DFT results

According to PBE0-D3(BJ) on r²SCAN+rVV10 geometries, the reaction Si-CH3 + HBr → Si-Br + CH4 of one molecule with one Si-CH3 bond in organosilicate glass (SiCOH) with CH3/Si = 2/3 (Si27C18O45H54 model) (at one 1.84 Å bond picked as typical, with the attacked Si bonded to 3 O and 1 C, and the leaving C to 3 H and 1 Si at angles of 110°, 112° and 112° to the bond) (remark: the same calculation in r2SCAN+rVV10 missed its lab check on reaction energies; the glass is a bond-switching model) has a reaction energy (from the free gas and the empty glass, with the by-product removed to the gas, negative if favourable) of -1.00 eV.

According to RPBE at r²SCAN's lattice, a magnesium–hydrogen defect pair (Mg_Zn–H_i) in monoclinic InGaZnO4 (IGZO) (P2/m) (Ga and Zn ordered in rows, charge +1, C1 symmetry, local vibrational mode: the 2nd highest of 3, a bend or wag of H across its bond to O) has a harmonic wavenumber of 865 cm-1.

At the PBEsol on rescaled r²SCAN geometries level, an excess chlorine atom in a-Ta36Si14N50 (mean over cells, most stable site half filled in equilibrium with ideal Cl2 gas) (remark: not checked against measurements; a most stable site has a host atom moved to another place, and a lower one may have been missed; the glass itself settled at a site, which makes this unsure; a learned potential made the glass) shows a log10 of the gas pressure in bar (25 °C) of -27.0, a log10 of the gas pressure in bar (100 °C) of -19.7 and a log10 of the gas pressure in bar (400 °C) of -7.0.

According to r²SCAN+rVV10 with PBEsol's Born charges and ε∞, perovskite SrTiO3 ((001) film at -0.5% biaxial strain, space group I4cm, pseudocubic axes a ≤ b, single domain at 0 K and fixed strain) (remark: this method missed its lab check; functionals disagree over twofold along one direction; functionals disagree on whether it's polar; the cell is polar, so this may be a frozen ferroelectric's response; omits the quantum motion that keeps real SrTiO3 non-polar) has a lowest principal static permittivity of 202, a middle principal static permittivity of 700 and a highest principal static permittivity of 700.

At the PBEsol level, tetragonal (P42/nmc) ZrO2 with Zn on 3.12% of the cation sites and compensating vacancies on 1.56% of the O sites (clamped to the polar phase's (111) plane at -2% biaxial strain, in its own lowest orientation, one quasi-random Zr31ZnO63 cell) (remark: not checked against measurements) shows a shortest edge of the pseudocubic cell of 5.059 Å, a middle edge of the pseudocubic cell of 5.060 Å and a longest edge of the pseudocubic cell of 5.181 Å.

According to harmonic transition-state theory on rev-vdW-DF2, the reaction TiBr4* + SiH3* → TiBr3* + SiH3Br* on Si-terminated TiSi(210) (axes b < c < a) (remark: this method missed its lab check on barriers) has a log10 of the backward rate constant in s⁻¹ (300 °C, per site at unit coverages) of 5.2.

At the HSE06 ΔSCF on r²SCAN+rVV10 geometries level, a surface As atom (bonded to 3 Ga, and to Hf of the adsorbate; 0.3 Å below the adsorbate-free surface's top heavy atom; one of 2 alike) beside the adsorbed product of the step Hf(NMe2)4 → Hf(NMe2)3* + NMe2* on clean GaAs(110) (coverage 0.74 per nm²) (remark: its lab check passed, but had no case like this; the product may have lower forms) shows a core-level As 3d5/2 binding-energy shift (relative to the substrate's own line) of -0.01 eV.

According to ωB97X-D3(BJ), the transition state of the gas-phase silylation CoCp(CO)2 + SiH4 → Co(SiH3)(CO)2 + CpH (triplet path) has a Co-C distance (breaking bond) of 2.13 Å, a Co-C Mayer bond order (breaking bond) of 1.12, a H-Si distance (breaking bond) of 2.05 Å, a H-Si Mayer bond order (breaking bond) of 0.26, a Co-Si distance (forming bond) of 2.36 Å and a Co-Si Mayer bond order (forming bond) of 0.70.

At the RPBE//PBE0-D3(BJ) level, the gas-phase reaction cyclo[C(CH3)(SiH3)CHCHCHCH] → cyclo[C(CH2)CHCHCHCH] + SiH4 (remark: not checked against measurements) shows a reaction enthalpy at 298 K of 73.8 kJ/mol.

According to r2SCAN, O vacancy decorated with 2 F atoms near the amorphous SiO2/amorphous InGaZnO4 interface (5.6 Å into the amorphous SiO2 from interface 1) (remark: one site in one model; not checked against measurements) has a passivation reaction energy (negative if exothermic) exchanging atoms with F2 molecules (Fermi level at mid-gap of amorphous InGaZnO4) of -5.18 eV and a passivation reaction energy (negative if exothermic) from 2 HF, releasing H2 (Fermi level at mid-gap of amorphous InGaZnO4) of 0.46 eV.

At the r²SCAN with HSE06 band edges + a polaron self-interaction correction level, potassium replacing aluminum in monoclinic ordered In0.125Al0.875N (Cm) (an ordered alloy, on the 2a site with 4 N neighbours at a mean 1.91 Å) (remark: a lower state may be missing; such peaks were too low in GaN) shows an emission peak if radiative (electron capture at charge -1) of 1.52 eV.

According to HSE06, the oxygen self-interstitial in cubic yttrium oxide (charge -1, spin 1/2, about C1 symmetry, nucleus: Y with 7 O at 2.26 to 2.38 Å, 2.26 Å from the atom with the most spin, mean of 2 alike) (remark: this charge is never the stable one; the isotropic part lacks core polarization) has an isotropic ⁸⁹Y hyperfine coupling a of 7.44 MHz and an axial ⁸⁹Y hyperfine coupling b (A∥ = a + 2b) of -0.62 MHz.

At the one-shot HSE06 on r²SCAN+rVV10 orbitals and geometries level, a free-standing (10-10) film of 6 cation layers cut from α (corundum, R-3c) Al2O3 (indexed on a 4.8 × 4.8 × 13.0 Å cell, bare) (remark: not checked against measurements) shows a surface energy (mean of both faces) of 2.21 J/m² and an energy relative to the bulk α (corundum, R-3c) phase of 707.8 meV per cation.

According to ωB97M-V//ωB97X-D3(BJ), the process e⁻ + BH(NH3) → BH⁻ + NH3 (DEA, gas phase) (remark: not checked against measurements; a ground state's spin is unsure) has a thermochemical threshold energy at 0 K of 0.54 eV.

According to ωB97M-V//PBE0-D3(BJ), the gas-phase reaction InEt3 + H2S → InEt2(SH) + C2H6 (remark: not checked against measurements) has a reaction enthalpy at 298 K of -136.1 kJ/mol, a Gibbs energy of reaction at 298 K and 1 bar of -133 kJ/mol, a Gibbs energy of reaction at 500 K and 1 bar of -132 kJ/mol and a Gibbs energy of reaction at 700 K and 1 bar of -131 kJ/mol.

At the ωB97M-V//ωB97X-D3(BJ) level, formation of the F⁺ fragment ion from gaseous TaF4(OH)⁺ by neutral loss of TaF3(OH) (remark: not checked against measurements) shows a dissociation energy at 0 K of 11.90 eV.

According to r2SCAN, a Ga atom (bonded to 4 O at 1.80 to 1.86 Å) in In-Ga-Zn oxide (amorphous, 1:2:1 metal atomic ratio) (defect-free, quenched sample 2) (remark: such values missed their lab check; a learned potential made the glass) has a quadrupole coupling C_Q of ⁷¹Ga of -12.3 MHz and a field-gradient asymmetry η of 0.85.

According to PBEsol on rescaled r²SCAN geometries, a free-standing (100) slab, 3.07 nm thick, of orthorhombic NiSi (nickel monosilicide) (Pnma) (48 atomic layers, both faces Si-terminated and cut 0.87 Å above the next Ni layer) (remark: this method missed its lab check on elements' work functions) has a work function of 4.89 eV.

According to transition-state theory with Eckart tunneling on ωB97M-V//ωB97X-D3(BJ), the gas-phase protolysis Si(CH3)3(N(CH3)2) + CH3OH → Si(CH3)3(OCH3) + HN(CH3)2 (remark: this method missed its lab check on rates) has a log10 of the rate constant in cm³ molecule⁻¹ s⁻¹ (100 °C, high-pressure limit) of -25.5, a log10 of the rate constant in cm³ molecule⁻¹ s⁻¹ (200 °C, high-pressure limit) of -23.3, a log10 of the rate constant in cm³ molecule⁻¹ s⁻¹ (300 °C, high-pressure limit) of -21.8 and a log10 of the rate constant in cm³ molecule⁻¹ s⁻¹ (400 °C, high-pressure limit) of -20.8.

According to r2SCAN, Si3N4/Si(001) interface with a nearby nitrogen vacancy (1.6 Å into the amorphous Si3N4 from interface 2, at a site bonded to 3 Si) (remark: one site in one model; shallow levels aren't counted) has a stable charge across the gap of Si of 1 e.

At the HSE06 on r²SCAN geometries level, an O atom (bonded to 1 In, 2 Ga and 1 Zn; 3.20 Å from the defect) at an O vacancy holding two H (charge +2; as one H on metal and a hydroxyl; the missing O was bonded to 3 In and 1 Ga; nearest metals Ga at 1.7 Å, In at 2.3 Å, In at 2.6 Å, In at 2.9 Å and In at 3.3 Å) in In-Ga-Zn oxide (amorphous, 3:1:1 metal atomic ratio) (remark: such values missed their lab check; a learned potential made the glass) shows a quadrupole coupling C_Q of ¹⁷O of 4.70 MHz.

According to scalar-relativistic MP2, an isolated pair of neutral Rh and Te atoms (lowest electronic state found, relative to the separate atoms) (remark: not checked against measurements) has an interaction energy (1.8 Å apart) of 2.413 eV, an interaction energy (2 Å apart) of -1.749 eV and an interaction energy (2.2 Å apart) of -3.091 eV.

At the DD-PBE0 on r²SCAN geometries level, an extra Cu atom in amorphous Al2SiO5 (charge +1, Fermi level at mid-gap, mean over cells' lowest sites) (remark: not checked against measurements; a learned potential made the glass) shows a solution energy (against a free Cu atom) of -2.64 eV.

At the RPBE on r²SCAN+rVV10 geometries level, one Ru atom on free-standing monolayer GaSe with one Se vacancy in the upper face (remark: the same calculation in r2SCAN+rVV10 missed its lab check) shows a binding energy (at its deepest site, against the free atom, positive if bound) of 6.14 eV and an energy relative to an adatom on the pristine sheet (at its deepest site) of -5.02 eV.